Simulation summary

When AgIrS$_{2}$ (space group R-3m) is calculated with GGA-PBEsol (remark: without LO-TO splitting), the highest Γ-point phonon frequency is 334 1/cm.

When MoPt$_{2}$Au$_{2}$ (space group P-3m1) (ε_[1-100] = +2%, uniaxial) is calculated with EAM (force field), the strain energy is 1.761 meV atom⁻¹ and the tension-positive uniaxial stress is 1.784 GPa.

When Zn$_{6}$Te$_{5}$S (space group Cm) is calculated with HSE06+D3(BJ), the electron band mass is 0.20 m_e.

When Zn$_{5}$S$_{3}$Te$_{2}$ (space group C2) is calculated with r²SCAN, the Te–neighbour distance averaged over the 4 closest atoms is 2.616 Å.

We ran r²SCAN on SrCu3O4 (space group Cmmm) (-0.5% uniaxial strain along [010]) (remark: without LO-TO splitting) and found that its highest Γ-point phonon frequency is 608 1/cm.

When Pd4Zn3Al (space group I4/mmm) is calculated with GGA-PBEsol, the lowest optical phonon frequency at Γ (imaginary shown as negative) is 85.94 1/cm.

When Ta$_{3}$In$_{3}$Al$_{2}$ (space group P-62m) is calculated with GGA-PBEsol, the elastic tensor component C$_{33}$ is 248.8 GPa, the elastic tensor component C$_{44}$ is 88.23 GPa, the Poisson's ratio (Hill) is 0.340, the longitudinal sound velocity v$_{l}$ (polycrystalline) is 4.241 km/s, the polycrystalline transverse sound velocity is 2.087 km/s and the θ$_{D}$^el is 264.2 K.

We ran HSE on Mg$_{4}$SnSiO$_{8}$ (space group I-4) and found that its calculated bandgap is 4.7 eV.

When Zr5MoN6 (space group P-3m1) is calculated with PET-OMAD-S (machine-learned potential), the elastic tensor component C$_{44}$ is 177.1 GPa, the Poisson's ratio (Hill) is 0.311, the longitudinal sound velocity v$_{l}$ (polycrystalline) is 7.228 km/s, the polycrystalline transverse sound velocity is 3.783 km/s and the θ$_{D}$^el is 559.4 K.

We ran r²SCAN on LuAgF$_{4}$ (space group P4/mmm) and found that its V/N is 14 Å³/atom.

We ran GGA-PBEsol on HfTeH$_{2}$ (space group I4mm) (remark: doubtful: two programs disagree under PBEsol) and found that its calculated smallest direct gap is 2.063 eV.

When Ir4BiSb3P4 (space group P1) is calculated with HSE, the enthalpy of formation is -0.7 eV atom⁻¹.

When CdZn$_{3}$SeS$_{3}$ (space group Amm2) is calculated with r²SCAN, the calculated bandgap is 1.6 eV.

When CeSnO$_{4}$ (space group P4/mmm) (-4.5% biaxial strain parallel to (001), zero out-of-plane strain) is calculated with GGA-PBEsol (remark: without LO-TO splitting), the highest Γ-point phonon frequency is 656 1/cm.

We ran GGA-PBEsol on Ti$_{4}$ZnInC$_{2}$ (space group P-6m2) and found that its lowest optical phonon frequency at Γ (imaginary shown as negative) is 71.78 1/cm, its basal-plane resistivity due to electron-phonon scattering at 300 K is 19.88 μΩ-cm, its ρ$_{c}$ (phonon-limited, 300 K) is 153.5 μΩ-cm, its EPC constant λ is 0.467 and its mean free path of electrons at 300 K is 6.690 nm.

When In5P3As2 (space group Imm2) is calculated with GFN1-xTB (tight binding), the V/N is 27 Å³/atom.